GGA-PBEsol predicts that Ti4VIn3 [I4/mmm] (ε_[100] = +3%, uniaxial) has a density of states within about 0.2 eV of the Fermi level of 0.640 states/eV per atom, an energy relative to the unstrained cell of 4.836 meV/atom and a uniaxial stress, positive in tension of 3.074 GPa.
GGA-PBEsol gives CeIrAl4Ga2 [P4/mmm] (sheared by +6.75% between the [110] and [001] axes) a density of states within about 0.2 eV of the Fermi level of 0.918 states/eV per atom, an energy relative to the unstrained cell of 17.14 meV/atom and a shear stress of 4.498 GPa.
HSE06 gives CsCl-type CoSi [Pm-3m] a density of states within about 0.2 eV of the Fermi level of 0.096 states/eV per atom, a spin polarisation near the Fermi level of 47.21 % and a largest spin moment on one atom of 1.026 μB.
LDA predicts that AlB4N3As2 [R3m] has a density of states within about 0.2 eV of the Fermi level of 0.074 states/eV per atom.
LDA gives ZnHg2SSe2 [P3m1] a density of states within about 0.2 eV of the Fermi level of 0.420 states/eV per atom.
rVV10+SOC gives TaNTe [P4/nmm] a density of states within about 0.2 eV of the Fermi level of 0.466 states/eV per atom.
r²SCAN gives ZnInBiTe [R3m] a density of states within about 0.2 eV of the Fermi level of 0.027 states/eV per atom.
GGA-PBEsol predicts that Lu5IrIn4 [P4/mmm] (at the lattice parameters of Sc5IrIn4) has a density of states within about 0.2 eV of the Fermi level of 0.685 states/eV per atom.
GGA-PBEsol predicts that ScBi2Sb [Cmc21] has a density of states within about 0.2 eV of the Fermi level of 0.549 states/eV per atom.
HSE12 gives IrPt6Ag3 [P3m1] (remark: doubtful) a density of states within about 0.2 eV of the Fermi level of 0.567 states/eV per atom.
OFR2 gives TaWN [P4/nmm] a density of states within about 0.2 eV of the Fermi level of 0.260 states/eV per atom.
BEEF-vdW predicts that Cu3SbSe4 [I-42m] ((110)-plane biaxial strain: -2.25%, cell clamped out of plane) has a density of states within about 0.2 eV of the Fermi level of 0.255 states/eV per atom.
TASK gives CoPd5 [R32] (-3% (0001) biaxial strain) (remark: doubtful: the run may have ended in a false, metastable or unconverged electronic or spin state) a density of states within about 0.2 eV of the Fermi level of 1.011 states/eV per atom, a spin polarisation near the Fermi level of -73.55 % and a largest spin moment on one atom of 2.358 μB.
WC gives La4CoAg2 [C2/m] (at a pressure of 8 GPa) a density of states within about 0.2 eV of the Fermi level of 0.918 states/eV per atom.
vdW-DF-C09 gives Y2MnFe3Ge4 [C222] a density of states within about 0.2 eV of the Fermi level of 0.891 states/eV per atom, a spin polarisation near the Fermi level of -50.53 % and a largest spin moment on one atom of 2.225 μB.
HSE06 predicts that RhAl5 [P4/mmm] has a density of states within about 0.2 eV of the Fermi level of 0.283 states/eV per atom.
WC gives Nb2Ir3Zn [P4/mmm] a density of states within about 0.2 eV of the Fermi level of 0.724 states/eV per atom.
HLE17 predicts that W2Ir3Zn [P4/mmm] has a density of states within about 0.2 eV of the Fermi level of 0.502 states/eV per atom.
WC gives Ir5GaAl4 [P4/mmm] a density of states within about 0.2 eV of the Fermi level of 0.358 states/eV per atom.
r²SCAN gives HfPdSb [P-62m] (+0.5% (0001) biaxial strain) a density of states within about 0.2 eV of the Fermi level of 0.737 states/eV per atom, an energy relative to the unstrained cell of 0.387 meV/atom and a mean in-plane stress, positive in tension of 0.715 GPa.
GGA-PBEsol gives Ti5Nb4Al [P4/mmm] (at the lattice parameters of Ti5W4Al) a density of states within about 0.2 eV of the Fermi level of 1.500 states/eV per atom.
GGA-PBEsol predicts that Ba2Al7Sn [P-4m2] has a density of states within about 0.2 eV of the Fermi level of 0.275 states/eV per atom.
rVV10 predicts that TiMoTaSe6 [P3m1] has a density of states within about 0.2 eV of the Fermi level of 0.500 states/eV per atom, a shear modulus (Hill average) of 26.73 GPa, a Young's modulus (Hill average) of 66.51 GPa, an elastic constant C11 of 120.1 GPa, an elastic constant C12 of 23.15 GPa and an elastic constant C13 of 21.00 GPa.
TM predicts that Hf4N3 [R-3m] (-1.5% biaxial strain in the (0001) plane) has a density of states within about 0.2 eV of the Fermi level of 0.396 states/eV per atom.
r²SCAN predicts that Ti3NiS6 [R-3] (+3% uniaxial strain along [1-100], other dimensions held) has a density of states within about 0.2 eV of the Fermi level of 0.355 states/eV per atom, an energy relative to the unstrained cell of 7.142 meV/atom and a uniaxial stress, positive in tension of 4.719 GPa.
LDA predicts that Cd3SnTe4 [Pm-3m] has a density of states within about 0.2 eV of the Fermi level of 0.209 states/eV per atom.
r²SCAN predicts that Hf3Rh2PdAl3 [P-62m] has a density of states within about 0.2 eV of the Fermi level of 0.432 states/eV per atom.
rev-vdW-DF2 predicts that FeTe3 [P21/m] has a density of states within about 0.2 eV of the Fermi level of 0.721 states/eV per atom.
AM05 gives Fe3PtPd4 [Pmmm] a density of states within about 0.2 eV of the Fermi level of 0.807 states/eV per atom, a spin polarisation near the Fermi level of -63.14 % and a largest spin moment on one atom of 3.089 μB.
r²SCAN gives HfNb3N2 [P4mm] a density of states within about 0.2 eV of the Fermi level of 0.635 states/eV per atom, a shear modulus (Hill average) of 104.6 GPa, a Young's modulus (Hill average) of 270.3 GPa, an elastic constant C11 of 340.7 GPa, an elastic constant C12 of 105.0 GPa and an elastic constant C13 of 171.8 GPa.
LDA gives Zr3Co2PdAl3 [P-62m] a density of states within about 0.2 eV of the Fermi level of 0.561 states/eV per atom.
WC predicts that BaMoSe3 [Pm-3m] has a density of states within about 0.2 eV of the Fermi level of 0.697 states/eV per atom.